PET-OMAD-S (machine-learned potential) predicts that cubic perovskite STO (-3% strain along the [001] axis, no transverse cell relaxation) has an E(ε) − E(0) of 12.19 meV/atom and an applied uniaxial stress (σ > 0 for tension) of -11.66 GPa. MACE-MPA-0 (machine-learned potential) gives a freestanding sheet of indium monosulfide (uniaxial strain εyy = +1.5%, y in-plane and ⊥ shortest lattice vector) an E(ε) − E(0) of 1.393 meV/atom and a uniaxial stress (tension positive) of 0.878 N/m.